Computed values

Formula  Space group  System  Functional  Remark  Formation energy E_f [eV]
tetragonal Rb₃PtO₄  I4/mmm  neutral Rb-site vacancy (4-fold site), 32 atoms per supercell, pure elements as reference  HSE  doubtful: it includes the strain energy of another functional's geometry  3.11
tetragonal Ca₂AgGa₆Sn  P-4m2  neutral Sn antisite on the Ga site (site 3 of 4), 30 atoms per supercell, pure elements as reference  HSE  doubtful: it includes the strain energy of another functional's geometry  0.80
C2BiO3  C2/m  neutral O vacancy (5-fold site), 36-atom cell, from the pure elements  OFR2  doubtful: it includes the strain energy of another functional's geometry  3.59
FeSeS  P21/c  neutral S interstitial, 24-atom cell, from the pure elements  DFT-LDA  doubtful: it includes the strain energy of another functional's geometry  3.56
Ta3W4Mo  R3  neutral Mo vacancy, 32-atom cell, from the pure elements  HSE  doubtful: it includes the strain energy of another functional's geometry  3.73
tetragonal Zr₂RhNiCu₂In₂  P-4m2  neutral Ni antisite on the Cu site (site 1 of 2), 32 atoms per supercell, pure elements as reference  HSE  doubtful: it includes the strain energy of another functional's geometry  -0.33
trigonal Pt₂Ni₂Cu₂Al₉  P3m1  neutral interstitial Ni, 45 atoms per supercell, pure elements as reference  HSE  doubtful: it includes the strain energy of another functional's geometry  -0.44
monoclinic In₃Al₅P₆Sb₂  Cm  neutral Sb-site vacancy (next to 4 Al), 48 atoms per supercell, pure elements as reference  HSE  doubtful: it includes the strain energy of another functional's geometry  2.28
CdHg2S3  I-4m2  neutral S vacancy (next to 4 Hg), 30-atom cell, from the pure elements  r²SCAN  -  1.42
Fe14CoPt  Pm-3m  neutral Fe vacancy (site 2 of 3), 32-atom cell, from the pure elements  PET-OMat-S (machine-learned potential)  -  2.06
monoclinic SrAgBiSe₃  P2₁/m  neutral Se-site vacancy (next to 1 Ag, 2 Bi and 3 Sr), 24 atoms per supercell, pure elements as reference  GGA-PBEsol  -  1.89
tetragonal Pd₃Sn  I4/mmm  neutral Sn antisite on the Pd site (site 2 of 2), Pd-rich limit, 32-atom supercell  PET-OMAD-S (machine-learned potential)  -  2.91
Sb2Te5  -  neutral Sb vacancy in a sheet, 35-atom cell, Sb-rich  HSE  doubtful: it includes the strain energy of another functional's geometry  1.41
monoclinic Mg₂Y₂Cu  C2/c  neutral Mg-site vacancy, 30 atoms per supercell, pure elements as reference  DFT-LDA  doubtful: it includes the strain energy of another functional's geometry  1.57
monoclinic Pd₅Ag₂Bi  C2/m  neutral Pd antisite on the Bi site, 32 atoms per supercell, pure elements as reference  SCAN  doubtful: it includes the strain energy of another functional's geometry  0.89
Sn2Ge5C  Pm  neutral C interstitial, 32-atom cell, from the pure elements  PET-MAD-S 1.6 (machine-learned potential)  -  1.65
orthorhombic Cu₂Te (cuprous telluride)  Cmcm  neutral Cu-site vacancy (11-fold site), Te-rich limit, 36-atom supercell  r²SCAN  doubtful: it includes the strain energy of another functional's geometry  0.33
orthorhombic WSSe  Pnnm  neutral S-site vacancy, 24 atoms per supercell, pure elements as reference  PET-OMat-S+D3(BJ) (machine-learned potential)  -  3.78
rhombohedral Y₆ZrO₁₂  R-3  neutral Y-site vacancy, 38 atoms per supercell, pure elements as reference  r²SCAN  -  12.92
trigonal Ti₂CoNi₂Si₄  P-3m1  neutral Co antisite on the Ti site, 36 atoms per supercell, pure elements as reference  r²SCAN  -  1.45
tetragonal PtRh₂S₄  I4₁/amd  neutral S-site vacancy, 28 atoms per supercell, pure elements as reference  PET-OMAD-S (machine-learned potential)  -  2.34
tetragonal Sc₅RuPd₄  P4/mmm  neutral Pd-site vacancy (site 2 of 2), 40 atoms per supercell, pure elements as reference  r2SCAN+D3(BJ)  doubtful: it includes the strain energy of another functional's geometry  2.58
trigonal Pt₃CuAl₆  P3m1  neutral interstitial Pt, 40 atoms per supercell, pure elements as reference  HSE  doubtful: it includes the strain energy of another functional's geometry  -1.93
tetragonal ScHf₂Pt₂  P4/mbm  neutral Pt-site vacancy, 30 atoms per supercell, pure elements as reference  DFT-LDA  doubtful: it includes the strain energy of another functional's geometry  3.83